Simulation summary

am-In<sub>2</sub>O<sub>3</sub>, In atom (bonded to 6 O; 2.68 Å from the defect) at interstitial H (charge +1; as a hydroxyl; nearest metals In at 2.4 Å, In at 2.6 Å, In at 2.7 Å, In at 2.9 Å and In at 3.0 Å) by HSE06 on r2SCAN geometries (remark: such values missed their lab check, which had only other elements; a learned potential made the glass) → QCC C_Q for In-115 193 MHz
amorphous In-Ga mixed oxide with a molar In-to-Ga ratio of 2:1, In atom (bonded to 6 O; 3.41 Å from the defect) at interstitial H (charge -1; as H on metal; nearest metals In at 1.8 Å, In at 2.0 Å, In at 3.0 Å, In at 3.4 Å and Ga at 3.5 Å) by HSE06 on r2SCAN geometries (remark: such values missed their lab check, which had only other elements; a learned potential made the glass; usually not the lowest form at this charge; includes a lasting rearrangement of the glass) → QCC C_Q for In-115 -174 MHz